Relaxed structures from a DFT study of interstitial O near the interface of amorphous HfO2 on amorphous In2O3

They can include metastable forms and reference structures, such as a clean host or a free molecule. Learned potentials proposed many of the starting structures, and made any amorphous part.

A periodic cell (Hf40In52O159, charge +1, net moment 1 μB), relaxed in r2SCAN:
251
Lattice="11 0 0 0 11 0 0 0 26.2338" pbc="T T T"
O 10.873 9.446 0.013
O 4.131 6.92 0.163
Hf 7.694 8.109 0.176
O 5.903 9.487 0.203
O 9.508 7.161 0.311
Hf 5.645 5.4 0.391
O 10.816 4.461 0.472
In 1.659 5.522 0.511
In 9.749 0.154 0.599
O 1.029 0.727 0.566
O 7.7 0.88 0.686
O 2.579 3.526 0.957
O 3.732 5.854 1.119
O 2.754 9.554 1.191
In 0.663 2.722 1.264
In 5.755 0.333 1.355
O 3.791 1.218 1.592
In 4.519 8.448 1.611
O 6.498 7.157 1.676
O 8.615 9.367 1.655
O 9.821 1.893 1.885
In 10.623 8.361 1.907
In 7.88 2.903 2.067
O 1.441 7.227 2.095
O 5.728 4.44 2.155
In 2.115 0.124 2.459
O 6.126 1.89 2.695
In 4.199 2.995 2.701
O 1.067 5.062 2.822
O 8.267 4.767 3.012
O 5.526 9.948 3.057
O 0.194 10.172 3.072
O 1.348 1.995 3.217
In 7.475 9.15 3.344
In 6.498 5.92 3.49
O 4.299 7.445 3.486
In 10.137 5.384 3.596
In 2.458 6.435 3.829
O 10.005 7.498 3.758
In 10.271 1.454 3.906
O 8.25 2.074 4.148
O 3.506 4.467 4.135
O 7.168 7.566 4.537
O 2.661 10.564 4.505
In 6.355 0.987 4.639
O 10.478 3.483 4.622
In 1.583 3.615 4.624
O 4.352 1.993 4.664
In 4.22 9.044 4.906
O 7.858 10.464 4.897
In 0.775 9.587 5.042
O 2.235 8.047 5.287
O 6.42 5.003 5.441
In 8.298 3.616 5.566
O 1.319 5.567 5.569
O 10.681 0.482 5.674
O 9.27 5.491 5.678
In 8.955 7.51 5.696
In 4.792 3.711 5.833
In 3.19 0.866 6.143
O 5.099 10.678 6.125
O 6.678 2.406 6.274
O 1.807 2.541 6.393
O 10.347 8.91 6.469
In 8.969 10.564 6.648
O 4.606 7.918 6.688
In 10.793 4.952 7.039
In 2.633 6.738 7.023
O 4.182 5.191 7.233
In 6.014 6.333 7.188
O 7.577 7.892 7.216
O 9.64 3.115 7.374
In 0.327 1.578 7.526
O 4.184 2.327 7.473
O 1.868 10.885 7.597
In 5.982 1.373 7.92
In 5.733 9.318 7.926
O 1.597 5.037 8.147
O 7.389 10.768 8.055
O 10.099 6.488 8.296
O 10.105 0.106 8.383
In 2.97 3.606 8.574
O 7.296 5.125 8.593
O 1.694 7.709 8.586
In 0.358 9.273 8.588
O 4.69 10.938 9.001
In 8.281 7.154 9.107
O 5.939 7.602 9.129
O 1.504 2.155 9.349
In 8.697 3.475 9.324
In 2.649 0.331 9.604
O 6.621 2.369 9.637
In 0.715 6.068 9.729
O 9.557 8.86 9.699
O 10.473 4.334 9.901
In 8.615 10.798 9.998
O 4.056 4.195 10.192
In 6.048 4.477 10.199
O 1.337 9.977 10.445
O 9.327 1.799 10.615
O 6.675 9.985 10.794
In 5.573 0.782 10.892
In 0.351 2.887 11.082
O 7.927 7.292 11.195
In 5.686 7.984 11.185
O 3.596 1.121 11.333
O 7.859 4.262 11.288
O 3.571 7.425 11.257
O 1.661 4.741 11.511
O 0.458 7.156 11.455
O 5.743 5.882 11.755
In 9.689 8.271 11.825
In 1.998 8.601 11.873
In 3.654 5.416 11.971
O 9.031 10.288 12.065
In 8.281 2.58 12.42
O 6.742 1.169 12.51
O 0.967 1.602 12.732
O 10.232 3.686 12.849
In 7.688 5.843 12.757
In 3.044 2.231 13.039
In 0.234 5.512 12.96
O 4.448 3.702 13.117
O 5.837 8.686 13.191
In 10.501 0.002 13.322
O 0.214 9.055 13.293
In 7.213 10.249 13.254
O 9.509 6.793 13.416
O 3.128 9.082 13.556
O 9.278 1.579 14.01
O 7.21 3.511 14.15
O 1.594 3.96 14.22
O 3.985 6.095 14.165
O 3.661 1.02 14.602
Hf 0.129 2.67 14.603
O 6.722 6.04 14.584
O 0.793 6.46 14.746
Hf 4.531 8.108 14.726
O 8.752 9.307 14.685
Hf 5.399 4.34 14.801
In 2.253 10.441 14.833
O 0.513 0.563 15.133
Hf 10.451 8.045 15.134
O 6.906 0.372 15.153
Hf 2.437 5.526 15.529
Hf 7.944 2.231 15.603
O 9.691 3.667 15.634
O 1.208 8.846 15.729
O 6.184 8.447 15.847
O 3.593 3.872 15.928
O 3.873 9.769 16.086
Hf 4.935 0.637 16.196
O 5.908 2.627 16.247
O 9.246 6.559 16.273
O 3.353 7.2 16.337
Hf 7.159 6.855 16.445
Hf 8.094 10.097 16.491
O 9.145 0.859 16.588
O 0.892 2.465 16.604
O 5.706 5.378 16.707
O 10.065 9.411 16.909
Hf 9.412 4.759 17.282
Hf 0.093 0.772 17.396
O 1.743 5.078 17.377
Hf 2.281 8.536 17.392
O 8.051 3.254 17.459
O 6.26 10.736 17.482
O 3.671 1.189 17.627
Hf 2.575 3.139 17.644
O 7.854 8.386 17.765
O 1.536 10.431 17.874
Hf 6.25 4.001 17.993
O 0.669 7.504 18.147
O 7.662 5.63 18.239
O 4.405 3.466 18.55
O 10.613 4.461 18.796
Hf 9.923 8.631 18.809
O 8.49 10.392 18.823
O 10.088 1.556 19.047
O 1.503 1.683 18.953
Hf 6.579 9.678 19.12
O 3.183 9.048 19.206
Hf 2.931 0.162 19.365
Hf 1.215 5.835 19.374
O 5.846 7.843 19.367
O 2.134 3.9 19.64
O 3.155 6.271 19.59
O 9.083 7.187 19.906
O 4.973 10.729 19.904
Hf 0.244 2.93 20.13
O 6.16 4.454 20.081
Hf 7.164 6.398 20.195
O 10.507 9.886 20.266
Hf 8.956 0.587 20.434
Hf 4.1 3.677 20.517
Hf 4.034 7.677 20.52
O 7.224 1.791 20.606
O 0.531 7.407 20.677
O 3.682 1.71 20.777
O 7.193 10.229 21.064
O 0.291 4.899 21.2
O 1.946 10.736 21.211
O 8.442 5.127 21.29
O 9.59 2.478 21.358
Hf 5.631 0.78 21.519
O 5.505 6.634 21.479
Hf 7.469 3.486 21.831
Hf 9.918 6.518 21.838
Hf 0.865 9.084 21.752
O 1.098 2.452 21.992
O 3.199 4.706 21.993
O 7.817 7.575 22.001
O 2.795 8.062 22.065
O 5.39 2.852 22.152
O 9.334 0.107 22.388
O 10.027 8.498 22.658
O 4.277 10.939 22.733
Hf 2.479 1.044 22.811
Hf 8.066 9.532 22.875
Hf 1.34 4.428 23.02
O 6.476 4.769 23.215
O 0.676 6.431 23.23
Hf 10.262 1.762 23.279
Hf 6.468 6.793 23.357
O 6.815 0.328 23.526
O 8.259 2.846 23.557
Hf 4.459 4.377 23.609
O 6.173 8.828 23.626
O 0.82 0.55 23.797
O 3.014 2.797 23.801
O 9.238 6.239 23.913
O 4.537 6.422 23.853
O 1.151 8.979 23.869
O 10.815 3.611 24.045
Hf 2.638 7.282 24.037
Hf 5.034 10.291 24.524
O 2.507 5.193 24.558
Hf 10.48 7.819 24.706
O 8.596 8.989 24.803
O 3.123 0.401 24.888
O 3.527 8.931 24.875
O 9.376 1.144 25.03
Hf 7.42 1.75 25.066
In 9.318 4.628 25.246
O 6.88 6.527 25.41
O 4.947 3.898 25.528
O 5.464 1.143 25.559
Hf 1.802 10.032 25.581
O 1.279 7.286 25.663
In 3.545 2.217 25.854
O 7.709 3.632 26.212

A periodic cell (Hf40In52O159, charge +1, net moment 1 μB), relaxed in r2SCAN:
251
Lattice="11 0 0 0 11 0 0 0 26.2338" pbc="T T T"
O 10.936 9.493 0.021
Hf 6.141 5.014 0.229
O 4.576 6.573 0.181
Hf 7.739 8.22 0.191
O 5.912 9.558 0.205
O 9.529 7.245 0.301
O 10.773 4.466 0.425
In 9.821 0.212 0.586
O 1.099 0.807 0.574
O 7.707 1.004 0.703
In 1.482 5.668 0.725
O 2.62 3.703 0.938
O 3.513 6.641 0.986
O 2.896 9.662 1.169
In 5.74 0.436 1.361
In 0.731 2.845 1.409
O 3.773 1.325 1.579
O 8.689 9.514 1.628
In 4.606 8.507 1.651
O 6.652 7.489 1.844
O 9.9 1.907 1.892
In 10.63 8.421 1.96
In 7.975 2.807 2.111
O 5.503 4.719 2.059
O 1.306 7.248 2.211
In 2.152 0.139 2.478
O 6.08 2.079 2.653
In 4.144 3.117 2.678
O 0.924 4.744 2.827
O 8.17 4.769 2.888
O 5.608 10.094 3.088
O 0.212 10.209 3.145
O 1.373 1.943 3.294
In 7.522 9.063 3.315
In 6.423 5.991 3.485
O 4.277 7.457 3.489
In 10.059 5.361 3.559
O 9.705 7.486 3.665
In 2.343 6.466 3.821
In 10.288 1.365 3.915
O 8.239 1.964 4.107
O 3.441 4.516 4.151
O 2.709 10.537 4.508
In 6.321 0.92 4.568
O 4.331 1.998 4.624
In 1.505 3.617 4.644
O 10.369 3.411 4.672
O 6.993 7.601 4.653
In 4.252 9.011 4.948
O 7.877 10.401 4.891
In 0.827 9.629 5.13
O 2.239 8.044 5.332
O 6.406 4.968 5.404
O 1.216 5.595 5.532
In 8.296 3.539 5.555
O 9.207 5.479 5.641
O 10.683 0.467 5.721
In 8.88 7.507 5.682
In 4.777 3.696 5.802
In 3.194 0.878 6.119
O 5.105 10.674 6.135
O 6.672 2.35 6.219
O 1.798 2.552 6.416
O 10.335 8.868 6.457
In 8.954 10.525 6.648
O 4.592 7.904 6.736
In 10.731 4.957 7.02
In 2.612 6.72 7.028
O 4.161 5.177 7.209
In 6.01 6.314 7.15
O 7.564 7.887 7.253
O 9.615 3.097 7.391
In 0.312 1.569 7.537
O 4.19 2.319 7.454
O 1.865 10.865 7.56
In 5.98 1.342 7.879
In 5.739 9.29 7.956
O 1.561 5.021 8.111
O 7.388 10.747 8.071
O 10.068 6.468 8.307
O 10.101 0.073 8.389
In 2.947 3.593 8.533
O 7.274 5.108 8.575
O 1.675 7.684 8.6
In 0.329 9.237 8.594
O 4.686 10.921 8.993
In 8.252 7.125 9.126
O 5.931 7.569 9.153
O 1.499 2.133 9.344
In 8.677 3.455 9.322
In 2.643 0.304 9.577
O 6.608 2.351 9.605
In 0.696 6.04 9.722
O 9.538 8.834 9.713
O 10.456 4.313 9.905
In 8.609 10.778 9.996
O 4.03 4.179 10.165
In 6.024 4.463 10.174
O 1.328 9.962 10.435
O 9.32 1.778 10.616
O 6.665 9.969 10.804
In 5.57 0.773 10.864
In 0.344 2.869 11.074
O 7.912 7.271 11.215
In 5.676 7.96 11.198
O 3.59 1.091 11.314
O 7.839 4.241 11.269
O 3.561 7.407 11.265
O 1.649 4.722 11.503
O 0.446 7.139 11.451
O 5.73 5.85 11.756
In 9.676 8.253 11.831
In 1.987 8.586 11.864
In 3.64 5.394 11.953
O 9.021 10.275 12.069
In 8.272 2.565 12.407
O 6.721 1.169 12.497
O 0.965 1.595 12.731
O 10.222 3.674 12.841
In 7.682 5.808 12.757
In 3.05 2.202 13.008
In 0.226 5.5 12.955
O 4.428 3.689 13.112
O 5.828 8.678 13.197
In 7.196 10.248 13.238
O 0.204 9.048 13.289
In 10.493 10.996 13.315
O 9.502 6.775 13.421
O 3.116 9.07 13.551
O 9.269 1.573 14.002
O 7.205 3.523 14.133
O 1.573 3.971 14.221
O 3.985 6.085 14.163
O 3.658 1.012 14.59
Hf 0.124 2.666 14.594
O 6.717 6.045 14.58
O 0.793 6.469 14.731
Hf 4.523 8.101 14.72
O 8.744 9.295 14.691
Hf 5.386 4.345 14.788
In 2.246 10.437 14.821
O 6.901 0.373 15.141
O 0.505 0.558 15.128
Hf 10.449 8.04 15.126
Hf 2.428 5.526 15.516
Hf 7.938 2.238 15.588
O 9.685 3.669 15.621
O 1.2 8.848 15.728
O 3.587 3.873 15.921
O 6.167 8.444 15.855
O 3.862 9.769 16.083
Hf 4.932 0.637 16.18
O 5.904 2.631 16.232
O 9.249 6.566 16.271
O 3.346 7.197 16.331
Hf 7.157 6.86 16.435
Hf 8.093 10.104 16.483
O 9.136 0.87 16.581
O 0.886 2.462 16.597
O 5.702 5.383 16.699
O 10.07 9.444 16.918
Hf 9.41 4.762 17.268
Hf 0.086 0.766 17.385
O 8.046 3.26 17.446
O 1.733 5.081 17.365
Hf 2.287 8.541 17.381
O 6.256 10.738 17.47
O 3.669 1.196 17.611
Hf 2.571 3.141 17.63
O 7.859 8.395 17.76
O 1.539 10.433 17.871
Hf 6.249 4.008 17.981
O 0.666 7.512 18.136
O 7.661 5.637 18.234
O 4.407 3.466 18.537
O 10.609 4.472 18.783
Hf 9.93 8.641 18.805
O 8.481 10.407 18.823
O 1.502 1.686 18.945
O 10.085 1.57 19.037
Hf 6.58 9.688 19.11
O 3.198 9.052 19.195
Hf 2.932 0.168 19.344
Hf 1.213 5.844 19.355
O 5.852 7.849 19.376
O 2.135 3.908 19.623
O 3.158 6.279 19.569
O 9.085 7.19 19.903
O 4.977 10.754 19.879
Hf 0.246 2.941 20.112
O 6.162 4.466 20.075
Hf 7.168 6.407 20.189
O 10.508 9.907 20.254
Hf 8.948 0.611 20.42
Hf 4.111 3.684 20.501
Hf 4.039 7.676 20.505
O 7.224 1.821 20.618
O 0.532 7.434 20.662
O 3.694 1.718 20.776
O 7.18 10.253 21.061
O 0.291 4.92 21.176
O 1.962 10.746 21.193
O 8.422 5.151 21.325
O 9.589 2.502 21.356
Hf 5.622 0.796 21.496
O 5.514 6.635 21.496
Hf 0.868 9.11 21.741
Hf 9.926 6.545 21.83
Hf 7.457 3.507 21.852
O 1.115 2.464 21.957
O 3.214 4.729 21.954
O 7.816 7.607 21.995
O 2.795 8.079 22.039
O 5.393 2.888 22.151
O 9.333 0.127 22.366
O 10.037 8.524 22.649
O 4.3 10.937 22.724
Hf 2.494 1.054 22.789
Hf 8.081 9.547 22.862
Hf 1.358 4.444 22.983
O 0.67 6.445 23.206
Hf 10.283 1.76 23.252
O 6.474 4.79 23.31
Hf 6.485 6.821 23.369
O 6.839 0.341 23.526
O 8.264 2.899 23.591
Hf 4.421 4.428 23.607
O 0.823 0.56 23.744
O 6.208 8.845 23.662
O 2.997 2.82 23.79
O 9.232 6.284 23.9
O 4.547 6.489 23.867
O 1.175 9.002 23.864
O 10.844 3.606 23.996
Hf 2.613 7.294 23.99
O 2.547 5.226 24.468
Hf 5.022 10.287 24.541
Hf 10.491 7.877 24.715
O 3.12 0.405 24.849
O 8.643 9.08 24.797
O 3.546 8.891 24.919
O 9.377 1.137 25.004
Hf 7.417 1.697 25.012
In 9.388 4.626 25.142
O 5.454 1.136 25.543
O 4.974 3.807 25.491
O 6.95 6.582 25.458
O 1.286 7.294 25.642
Hf 1.852 10.03 25.623
In 3.462 2.234 25.855
O 7.72 3.701 26.202

A periodic cell (Hf40In52O159, charge +2), relaxed in r2SCAN:
251
Lattice="11 0 0 0 11 0 0 0 26.2338" pbc="T T T"
O 7.656 3.783 0.02
O 10.889 9.49 0.02
O 4.264 6.878 0.129
Hf 7.719 8.144 0.188
O 5.927 9.501 0.203
O 9.532 7.174 0.272
Hf 5.809 5.322 0.373
O 10.839 4.503 0.456
In 9.786 0.22 0.605
O 1.048 0.78 0.594
In 1.641 5.611 0.581
O 7.703 0.968 0.708
O 2.613 3.583 0.972
O 3.816 5.807 0.996
O 2.842 9.622 1.165
In 5.749 0.345 1.366
In 0.701 2.825 1.401
O 3.789 1.252 1.597
In 4.54 8.429 1.593
O 8.654 9.395 1.642
O 6.571 7.133 1.665
O 9.854 1.941 1.91
In 10.694 8.346 1.911
In 7.884 2.877 2.096
O 1.441 7.197 2.086
O 5.746 4.435 2.173
In 2.134 0.122 2.477
O 6.113 1.889 2.72
In 4.2 3.01 2.72
O 1.015 4.759 2.877
O 5.551 9.927 3.047
O 8.252 4.694 3.146
O 0.217 10.151 3.093
O 1.355 1.926 3.294
In 7.515 9.129 3.324
O 4.302 7.384 3.435
In 6.46 5.924 3.507
In 10.16 5.344 3.625
O 9.942 7.46 3.719
In 2.391 6.394 3.76
In 10.281 1.411 3.931
O 8.258 1.986 4.139
O 3.51 4.469 4.155
O 7.112 7.579 4.543
O 2.7 10.518 4.505
In 6.359 0.94 4.633
O 4.343 1.973 4.671
In 1.581 3.575 4.655
O 10.448 3.42 4.759
In 4.238 8.983 4.868
O 7.87 10.406 4.917
In 0.808 9.562 5.06
O 2.247 8.002 5.259
In 8.291 3.604 5.499
O 6.402 4.998 5.453
O 1.288 5.555 5.554
O 10.703 0.436 5.697
O 9.252 5.492 5.7
In 8.926 7.506 5.655
In 4.79 3.687 5.836
In 3.205 0.834 6.131
O 5.128 10.644 6.108
O 6.687 2.396 6.241
O 1.833 2.525 6.438
O 10.358 8.856 6.474
O 4.605 7.878 6.663
In 8.987 10.524 6.655
In 10.778 4.903 7.011
In 2.621 6.687 6.981
In 6.007 6.305 7.178
O 7.58 7.872 7.213
O 4.168 5.155 7.256
O 9.638 3.084 7.42
In 0.321 1.561 7.527
O 4.204 2.286 7.476
O 1.878 10.842 7.568
In 6.012 1.343 7.876
In 5.75 9.294 7.862
O 1.567 4.982 8.14
O 7.413 10.742 8.074
O 10.124 0.072 8.391
O 10.085 6.39 8.361
In 2.957 3.56 8.547
O 7.281 5.119 8.603
O 1.664 7.642 8.557
In 0.359 9.238 8.568
O 4.718 10.899 8.964
In 8.261 7.135 9.105
O 5.931 7.602 9.109
In 8.689 3.465 9.325
O 1.5 2.11 9.36
In 2.667 0.284 9.55
O 6.628 2.353 9.6
In 0.736 6.009 9.748
O 9.553 8.828 9.691
O 10.448 4.318 9.984
In 8.649 10.784 9.996
O 4.028 4.118 10.203
In 6.016 4.443 10.171
O 1.349 9.936 10.39
O 9.32 1.787 10.62
In 5.592 0.777 10.816
O 6.663 9.964 10.85
In 0.35 2.819 11.097
In 5.654 7.969 11.147
O 7.901 7.288 11.194
O 3.536 7.418 11.247
O 3.616 1.018 11.292
O 7.815 4.237 11.293
O 1.65 4.728 11.512
O 0.436 7.129 11.456
O 5.705 5.87 11.715
In 9.674 8.259 11.81
In 1.949 8.597 11.85
In 3.632 5.391 11.954
O 9.004 10.276 12.066
In 8.273 2.56 12.416
O 6.688 1.197 12.486
In 7.652 5.829 12.722
O 1.038 1.649 12.785
In 3.101 2.154 12.947
O 10.208 3.667 12.853
In 0.22 5.498 12.961
O 4.42 3.683 13.115
O 5.788 8.649 13.172
In 7.121 10.254 13.172
O 0.196 9.013 13.297
O 9.475 6.771 13.415
O 3.07 9.067 13.546
In 10.258 10.825 13.624
O 9.255 1.585 14.028
O 3.941 6.091 14.145
O 7.191 3.456 14.179
O 1.51 4.068 14.253
O 6.667 5.988 14.542
O 3.685 0.993 14.572
Hf 0.144 2.666 14.562
O 8.794 9.383 14.642
Hf 4.455 8.084 14.679
Hf 5.377 4.283 14.8
O 0.788 6.501 14.76
In 2.217 10.474 14.77
O 6.895 0.338 15.132
Hf 10.402 7.95 15.139
O 0.5 0.582 15.177
Hf 2.419 5.515 15.523
Hf 7.94 2.2 15.622
O 9.675 3.599 15.663
O 6.186 8.429 15.709
O 1.094 8.947 15.765
O 3.576 3.854 15.915
O 3.811 9.767 16.085
Hf 4.919 0.643 16.194
O 9.154 6.465 16.202
O 5.886 2.593 16.256
O 3.314 7.227 16.309
Hf 7.112 6.793 16.396
Hf 8.054 10.064 16.483
O 9.17 0.774 16.599
O 0.93 2.517 16.584
O 5.677 5.339 16.699
O 9.892 9.047 16.936
Hf 9.381 4.726 17.284
Hf 0.106 0.895 17.437
O 1.782 5.09 17.392
Hf 2.314 8.612 17.359
O 8.03 3.215 17.487
O 6.27 10.78 17.488
O 3.604 1.148 17.606
Hf 2.586 3.161 17.654
O 7.591 8.396 17.659
Hf 6.247 3.991 18.018
O 1.319 10.39 18.018
O 0.769 7.495 18.113
O 7.643 5.632 18.229
O 4.419 3.415 18.56
O 10.624 4.508 18.775
O 8.557 10.305 18.833
O 10.055 1.64 19.046
O 1.491 1.731 18.96
Hf 10.172 8.671 18.97
Hf 6.593 9.718 19.136
O 3.196 9.102 19.163
Hf 1.254 5.864 19.348
Hf 2.917 0.199 19.402
O 5.835 7.9 19.388
O 2.148 3.935 19.641
O 3.184 6.307 19.602
O 9.05 7.314 19.846
O 4.971 10.761 19.915
Hf 0.234 2.999 20.148
O 6.139 4.511 20.079
Hf 7.161 6.45 20.187
Hf 8.954 0.621 20.442
O 10.538 10.038 20.39
Hf 4.104 3.712 20.526
Hf 4.029 7.741 20.518
O 7.219 1.847 20.594
O 0.466 7.565 20.583
O 3.677 1.742 20.781
O 7.205 10.295 21.064
O 0.302 4.993 21.169
O 8.456 5.188 21.249
O 1.979 10.781 21.233
O 9.582 2.542 21.363
Hf 5.631 0.83 21.526
O 5.504 6.713 21.471
Hf 7.474 3.542 21.824
Hf 9.909 6.596 21.837
Hf 0.886 9.166 21.818
O 1.102 2.531 21.987
O 3.201 4.751 21.979
O 7.831 7.621 21.988
O 2.777 8.121 22.047
O 5.388 2.897 22.146
O 9.284 0.203 22.413
O 10.026 8.573 22.668
O 4.282 10.997 22.744
Hf 2.479 1.112 22.83
Hf 8.069 9.599 22.894
Hf 1.338 4.499 23.013
O 6.467 4.84 23.168
O 0.699 6.53 23.168
Hf 10.246 1.841 23.294
Hf 6.481 6.856 23.358
O 6.815 0.387 23.549
O 8.223 2.913 23.568
Hf 4.452 4.436 23.604
O 6.178 8.889 23.606
O 0.793 0.615 23.758
O 3.009 2.857 23.807
O 4.541 6.49 23.822
O 9.268 6.298 23.88
O 1.169 9.053 23.889
O 10.787 3.709 24.013
Hf 2.641 7.336 24.029
O 2.516 5.257 24.527
Hf 5.032 10.333 24.531
Hf 10.49 7.89 24.708
O 8.603 9.044 24.808
O 3.104 0.452 24.876
O 3.543 8.968 24.879
O 9.362 1.229 25.048
Hf 7.399 1.808 25.071
In 9.33 4.734 25.281
O 6.937 6.56 25.377
O 4.987 3.897 25.485
O 5.457 1.162 25.58
O 1.295 7.333 25.639
Hf 1.827 10.074 25.631
In 3.534 2.258 25.866

A periodic cell (Hf40In52O159, charge +2), relaxed in r2SCAN:
251
Lattice="11 0 0 0 11 0 0 0 26.2338" pbc="T T T"
O 7.661 3.78 0.021
O 10.893 9.486 0.021
O 4.267 6.875 0.129
Hf 7.723 8.14 0.188
O 5.931 9.497 0.203
O 9.536 7.168 0.271
Hf 5.813 5.319 0.374
O 10.846 4.5 0.456
In 9.791 0.217 0.606
O 1.053 0.775 0.596
In 1.649 5.606 0.577
O 7.707 0.964 0.709
O 2.619 3.578 0.975
O 3.82 5.803 0.999
O 2.845 9.615 1.167
In 5.753 0.34 1.367
In 0.706 2.822 1.404
O 3.794 1.246 1.598
In 4.545 8.425 1.594
O 8.658 9.39 1.643
O 6.576 7.127 1.665
O 9.859 1.938 1.911
In 10.698 8.341 1.911
In 7.888 2.873 2.097
O 1.443 7.188 2.086
O 5.75 4.43 2.173
In 2.138 0.117 2.478
O 6.118 1.884 2.722
In 4.205 3.005 2.721
O 1.018 4.753 2.88
O 5.555 9.922 3.047
O 8.257 4.688 3.149
O 0.221 10.146 3.094
O 1.359 1.921 3.296
In 7.519 9.124 3.324
O 4.306 7.379 3.435
In 6.464 5.919 3.508
In 10.165 5.34 3.627
O 9.946 7.456 3.719
In 2.396 6.389 3.76
In 10.285 1.406 3.932
O 8.262 1.981 4.14
O 3.514 4.465 4.156
O 7.116 7.575 4.543
O 2.704 10.513 4.506
In 6.363 0.935 4.634
O 4.347 1.968 4.672
In 1.586 3.571 4.657
O 10.452 3.415 4.762
In 4.243 8.978 4.869
O 7.874 10.401 4.918
In 0.812 9.557 5.06
O 2.251 7.997 5.258
In 8.295 3.601 5.499
O 6.406 4.994 5.454
O 1.292 5.551 5.555
O 10.707 0.431 5.697
O 9.256 5.489 5.701
In 8.93 7.502 5.655
In 4.794 3.682 5.837
In 3.209 0.829 6.132
O 5.132 10.639 6.109
O 6.691 2.392 6.242
O 1.837 2.521 6.44
O 10.362 8.851 6.475
O 4.609 7.873 6.663
In 8.991 10.52 6.655
In 10.782 4.899 7.012
In 2.625 6.683 6.981
In 6.01 6.301 7.179
O 7.584 7.868 7.213
O 4.171 5.151 7.256
O 9.643 3.08 7.422
In 0.325 1.557 7.527
O 4.209 2.281 7.477
O 1.883 10.837 7.569
In 6.017 1.339 7.877
In 5.754 9.29 7.862
O 1.571 4.978 8.141
O 7.418 10.738 8.075
O 10.129 0.068 8.392
O 10.088 6.384 8.363
In 2.961 3.556 8.547
O 7.285 5.115 8.604
O 1.667 7.637 8.557
In 0.363 9.234 8.568
O 4.723 10.895 8.966
In 8.265 7.132 9.105
O 5.935 7.599 9.11
In 8.694 3.462 9.326
O 1.504 2.106 9.361
In 2.671 0.28 9.551
O 6.632 2.349 9.602
In 0.741 6.005 9.749
O 9.557 8.823 9.692
O 10.451 4.316 9.988
In 8.653 10.78 9.997
O 4.031 4.114 10.204
In 6.02 4.439 10.172
O 1.353 9.932 10.391
O 9.324 1.784 10.621
In 5.596 0.773 10.817
O 6.668 9.96 10.852
In 0.354 2.814 11.098
In 5.658 7.965 11.147
O 7.905 7.284 11.195
O 3.54 7.414 11.248
O 3.62 1.014 11.293
O 7.819 4.233 11.294
O 1.654 4.723 11.513
O 0.44 7.125 11.457
O 5.71 5.866 11.716
In 9.678 8.255 11.81
In 1.953 8.593 11.851
In 3.636 5.387 11.954
O 9.008 10.272 12.067
In 8.277 2.557 12.417
O 6.692 1.194 12.488
In 7.657 5.826 12.723
O 1.041 1.645 12.786
In 3.105 2.151 12.948
O 10.212 3.663 12.854
In 0.224 5.494 12.961
O 4.424 3.68 13.116
O 5.791 8.645 13.172
In 7.125 10.25 13.172
O 0.2 9.009 13.298
O 9.479 6.767 13.415
O 3.073 9.063 13.547
In 10.262 10.821 13.625
O 9.258 1.581 14.029
O 3.946 6.088 14.147
O 7.195 3.453 14.18
O 1.515 4.064 14.253
O 6.671 5.984 14.543
O 3.689 0.99 14.573
Hf 0.147 2.663 14.562
O 8.798 9.38 14.642
Hf 4.459 8.081 14.679
Hf 5.381 4.28 14.8
O 0.792 6.497 14.76
In 2.221 10.471 14.771
O 6.899 0.334 15.133
Hf 10.405 7.945 15.139
O 0.504 0.579 15.178
Hf 2.423 5.511 15.524
Hf 7.944 2.196 15.623
O 9.679 3.595 15.664
O 6.189 8.425 15.711
O 1.096 8.943 15.765
O 3.58 3.85 15.916
O 3.814 9.764 16.086
Hf 4.923 0.639 16.195
O 9.158 6.461 16.203
O 5.89 2.59 16.257
O 3.317 7.223 16.309
Hf 7.116 6.789 16.396
Hf 8.058 10.061 16.483
O 9.174 0.771 16.599
O 0.934 2.513 16.585
O 5.681 5.335 16.7
O 9.897 9.043 16.936
Hf 9.385 4.723 17.285
Hf 0.11 0.892 17.438
O 1.786 5.087 17.392
Hf 2.317 8.609 17.359
O 8.034 3.212 17.487
O 6.274 10.776 17.488
O 3.608 1.145 17.607
Hf 2.59 3.157 17.655
O 7.598 8.392 17.659
Hf 6.25 3.988 18.018
O 1.324 10.387 18.018
O 0.773 7.492 18.114
O 7.647 5.629 18.229
O 4.423 3.412 18.561
O 10.628 4.505 18.775
O 8.562 10.302 18.834
O 10.059 1.637 19.046
O 1.495 1.728 18.961
Hf 10.176 8.668 18.971
Hf 6.598 9.715 19.137
O 3.2 9.099 19.164
Hf 1.258 5.86 19.349
Hf 2.921 0.196 19.403
O 5.839 7.896 19.387
O 2.152 3.932 19.642
O 3.188 6.303 19.603
O 9.053 7.311 19.848
O 4.975 10.757 19.916
Hf 0.238 2.995 20.148
O 6.143 4.507 20.08
Hf 7.165 6.446 20.187
Hf 8.958 0.618 20.443
O 10.542 10.034 20.39
Hf 4.108 3.709 20.527
Hf 4.033 7.737 20.518
O 7.223 1.843 20.594
O 0.47 7.561 20.584
O 3.682 1.738 20.781
O 7.209 10.291 21.064
O 0.306 4.989 21.17
O 8.46 5.184 21.249
O 1.983 10.778 21.233
O 9.586 2.538 21.364
Hf 5.635 0.826 21.527
O 5.509 6.709 21.47
Hf 7.478 3.539 21.824
Hf 9.913 6.592 21.838
Hf 0.891 9.163 21.819
O 1.106 2.529 21.988
O 3.205 4.747 21.981
O 7.835 7.617 21.989
O 2.782 8.118 22.047
O 5.392 2.893 22.147
O 9.288 0.199 22.413
O 10.03 8.569 22.668
O 4.286 10.994 22.745
Hf 2.482 1.108 22.831
Hf 8.073 9.595 22.894
Hf 1.342 4.495 23.015
O 6.471 4.836 23.168
O 0.704 6.527 23.169
Hf 10.25 1.839 23.295
Hf 6.484 6.852 23.358
O 6.819 0.382 23.55
O 8.226 2.907 23.567
Hf 4.456 4.431 23.605
O 6.181 8.886 23.606
O 0.796 0.612 23.759
O 3.013 2.853 23.809
O 4.545 6.486 23.822
O 9.274 6.295 23.88
O 1.173 9.051 23.889
O 10.79 3.706 24.013
Hf 2.646 7.333 24.028
O 2.519 5.253 24.53
Hf 5.036 10.33 24.532
Hf 10.494 7.888 24.707
O 8.608 9.04 24.808
O 3.108 0.448 24.877
O 3.548 8.964 24.879
O 9.366 1.225 25.049
Hf 7.403 1.805 25.072
In 9.335 4.733 25.285
O 6.941 6.556 25.377
O 4.992 3.893 25.486
O 5.461 1.158 25.581
O 1.3 7.332 25.639
Hf 1.831 10.069 25.633
In 3.538 2.253 25.868
